Formula & Method & Energy from the start [eV] \\
\hline
Si: silicon with 3 N and 1 Si added, in charge state +1, structure 88b0df & PBEsol & -0.47 \\